First-principles data

DFT-PBEsol gives a (11-20)-oriented ordered Cd₀.₅Zn₀.₅Se surface (space group P3m1) (thickness t = 8.3 Å) an IP of 5.84 eV.